1. unsupported 8-cation-layer Hf0.5Zr0.5O2 (010) slab cleaved from the monoclinic P21/c phase, alternating Hf and Zr planes, bare surfaces: r2SCAN+rVV10 (remark: not checked against measurements) specific surface energy (mean of both faces) 1.71 J/m^2, energy with respect to the bulk monoclinic (P21/c) phase 354.1 meV per cation, abs. face-to-face vacuum-level offset 0.03 eV
2. beta-MoSi2 (P6222), Se on Si's site: DD-RSH-CAM (remark: an unsure finite-size correction; a charge may not be stable; this method missed its lab check) (+/2+) thermodynamic transition level above the valence band edge 0.15 eV, (+/2+) thermodynamic transition level below the conduction band edge 0.21 eV, (0/+) thermodynamic transition level above the valence band edge 0.17 eV, (0/+) thermodynamic transition level below the conduction band edge 0.19 eV
3. gaseous WOI4: PBE0-D3(BJ) total dipole moment 0.81 D, HOMO eigenvalue -7.07 eV, calculated HOMO-LUMO gap 2.05 eV, E_ZPE 15.5 kJ/mol, S° at 298 K 455 J/(mol K)
4. Ru (0001), bare, trimethylaluminium adsorbed on a full inhibitor layer of acetic acid (bound by AcOH → C2H3O2* + ½ H2; 7.6 per nm²), A = 1.57 nm² per cell: r2SCAN+rVV10 (remark: the inhibitors move aside, over an unknown barrier) minimum Al(molecule)–O(inhibitor) distance 1.88 angstrom, vertical distance of the precursor's Al above the undisturbed layer's highest heavy atom 1.9 angstrom, total Bader charge of the adsorbed molecule 0.02 e
5. CH3CH2CH2CH2* dissociation to CH3CH2CHCH2* + H* at the (211) surface of iridium: optB88-vdW//rev-vdW-DF2 (remark: the same calculation in rev-vdW-DF2 missed its lab check) activation energy (Ea) relative to the adsorbed reactant state 0.26 eV
6. otherwise H-covered Si(001)-2×1, reaction GeCl4(g) → GeCl3* + Cl* (dissociative adsorption) at the two atoms of one dimer (bare Si and bare Si), 2.36 nm² cell: transition-state theory on HSE06-D3(BJ)//r2SCAN+rVV10 with a ωB97M-V cluster correction (remark: r2SCAN+rVV10 missed its lab check on barriers) base-10 logarithm of the rate constant (s⁻¹) at 800 °C, with the adsorbed state as the initial state 10.9, base-10 logarithm of the rate constant (s⁻¹) at 1000 °C, with the adsorbed state as the initial state 11.1
7. Rh (Fm-3m), 1/2⟨110⟩ 60° dislocation, Burgers vector 1/2⟨110⟩, line along ⟨110⟩, glide plane (111), dipole array with cores 24 Å apart: r2SCAN on PBEsol geometries (remark: not checked against measurements) E_core + Eel per unit length of dislocation 1.449 eV/Å
8. θ-TaN (P-6m2), Rh on the Ta site (Rh_{Ta}): PBEsol (remark: not checked against measurements) lowest principal elastic dipole moment (positive sign: defect expands the lattice) -1.1 eV, intermediate principal elastic dipole component (sign convention: positive = expansive) 1.4 eV, largest eigenvalue of the defect force-dipole tensor (positive when the defect expands the lattice) 1.4 eV
9. δ-ZnCl2(100), reaction Zn(OCH3)2* → Zn vacancy + Zn(OCH3)2(g) at a top Zn atom (originally bonded to 4 Cl), 1.82 nm² cell: rev-vdW-DF2//r2SCAN+rVV10 (remark: not checked against measurements) etch product desorption energy 3.03 eV
10. Co interstitial in a-Si3N4, averaged over cells with only the lowest-energy site of each counted: DD-PBE0 on r2SCAN geometries (remark: not checked against measurements; a learned potential made the glass; the guest binds to a flaw of the glass in some cells) (+/2+) thermodynamic transition level above the valence band edge 1.96 eV, (0/+) thermodynamic transition level above the valence band edge 2.58 eV
11. bare monoclinic ZrO2(-111), ordered monolayer of the phosphonic acid C8H19O3P (R-PO(OH)2 → RPO3H* + H*, R = octyl, H* on a surface anion), 4.51 molecules per nm², 2 per cell: BEEF-vdW on rev-vdW-DF2 geometries (remark: this kind of calculation missed its lab check; such changes were mostly too negative; a proton has passed between the heads, so the equation gives their average form) change in work function after coating, taken as the vacuum-level step with band bending neglected -1.06 eV
12. (Ca, Ta) co-doped layered hexagonal GaN with 4.17% Ca and 2.08% Ta on the cation sites, layers held flat, no applied stress, one SQS realization with cell contents Ga45Ca2TaN48: r2SCAN+rVV10 effective coordination number around Ga 3.6, mean interatomic distance from Ga to its bonded neighbors 1.950 angstrom, effective coordination number around Ca 4.6, mean interatomic distance from Ca to its bonded neighbors 2.242 angstrom, effective coordination number around Ta 4.2, mean interatomic distance from Ta to its bonded neighbors 1.986 angstrom
13. the aqueous cleavage of the Si-N bond of SiH2(NH2)-NHSiH3 (a cluster model of hydrogen-rich nitride or polysilazane) by HF2⁻, 3 further explicit waters, etchant at 1 mol/L, associative path: ωB97M-V/SMD//B3LYP-D4 (remark: this method missed its lab check) Gibbs energy of the third reaction intermediate (adduct) minus the summed Gibbs energies of the individual reactants at 25 °C -5.6 kJ/mol, Gibbs energy ΔG of the post-reactive complex relative to the reactants at infinite separation (25 °C) -45.4 kJ/mol
14. W (110), bare, tetraisopropoxohafnium adsorbed on a full inhibitor layer of acetylacetone (enol) (bound by Hacac → C5H7O2* + ½ H2; 2.7 per nm²), less one molecule per cell,, A = 1.48 nm² per cell: transition-state theory on optB88-vdW//r2SCAN+rVV10 (remark: not checked against measurements; with estimated vibrations) Arrhenius activation energy of molecular desorption at 250 °C 1.47 eV, log10 of the rate coefficient for molecular desorption in s⁻¹ at 150 °C 5.1, log10 of the rate coefficient for molecular desorption in s⁻¹ at 250 °C 8.5, log10 of the rate coefficient for molecular desorption in s⁻¹ at 350 °C 10.7
15. the gas-phase dissociative ionization e⁻ + GeBrI → GeBr + I⁺ + 2 e⁻: r2SCAN-D4//ωB97X-D3(BJ) (remark: not checked against measurements) thermochemical threshold Eth(0 K) 13.18 eV
16. Cl-atom loss on electron ionization of gaseous CrOCl3 (products: CrOCl2⁺ + Cl + 2 e⁻): PBE0-D3(BJ)//ωB97X-D3(BJ) (remark: not checked against measurements) thermochemical threshold Eth(0 K) 12.71 eV
17. perovskite BaTiO3, (001) film at +2% biaxial strain, space group Amm2, pseudocubic axes a ≤ b: r2SCAN+rVV10 (remark: not checked against measurements) avg. Ti polar shift ∥ a 0.161 angstrom, average b-axis polar displacement of titanium atoms 0.161 angstrom, average Ti polar off-centering along c 0.000 angstrom
18. the aqueous conversion of [CeF(OH)(H2O)6]²⁺ (square antiprismatic, singlet) to [CeF(OH)(H2O)7]²⁺ (tricapped trigonal prismatic, singlet), balanced by liquid water: PBE0-D3(BJ)/SMD//B3LYP-D4 with no outer waters (remark: not checked against measurements) change in standard Gibbs free energy at 25 °C 20.9 kJ/mol
19. P substituting for Al at the Σ3 (111)[1-10] symmetric tilt grain boundary in CsCl-type IrAl, one solute atom per 0.62 nm²: PBEsol (remark: not checked against measurements) segregation energy at the most stable site, relative to a substitutional site in bulk IrAl (negative = favorable segregation) -1.90 eV
20. Cu (Fm-3m), substitutional In-Pt pair (both on Cu sites), 108 atoms in the defect-free supercell: r²SCAN (remark: not checked against measurements; only an order of magnitude, with no vibrational entropy) log10 of the equilibrium association constant K = [XY]/([X][Y]) in dilute solution at 100 °C (pair and free-solute concentrations per host atom) 1.9, log10 of the equilibrium association constant K = [XY]/([X][Y]) in dilute solution at 400 °C (pair and free-solute concentrations per host atom) 1.8
21. low quartz (SiO2), Ge–P complex (Ge_{Si}–P_{Si}), spin-1/2 center with charge 0 and roughly C1 symmetry: HSE06 (remark: this charge is never the stable one) total germanium spin population 0.49 electrons, total oxygen spin population 0.48 electrons, total phosphorus spin population 0.01 electrons, total silicon spin population 0.01 electrons
22. gaseous SbFCl2, name: dichlorofluoroantimony: binary-encounter-Bethe (BEB) theory on Hartree-Fock orbitals with an ωB97M-V threshold (remark: not checked against measurements) Maxwellian electron-impact ionization rate coefficient at Te = 2 eV 1.5e-16 m³/s, Maxwellian electron-impact ionization rate coefficient at Te = 3 eV 1.5e-15 m³/s, Maxwellian electron-impact ionization rate coefficient at Te = 5 eV 1.2e-14 m³/s, Maxwellian electron-impact ionization rate coefficient at Te = 10 eV 6.7e-14 m³/s
23. a-In–Ga–Zn–O with cation ratio In:Ga:Zn = 2:2:1, O atom (bonded to 2 In and 2 Ga at 1.87 to 2.28 Å), defect-free quenched configuration #8: LAK on r2SCAN geometries (remark: such values missed their lab check; a learned potential made the glass) ¹⁷O QCC (C_Q) 2.49 MHz
24. CHC surface species on a NiSi2(111) slab with silicon termination: r2SCAN+rVV10//rev-vdW-DF2 (remark: the same calculation in rev-vdW-DF2 missed its lab check) formation energy with CH4(g) and H2(g) as reference states 4.08 eV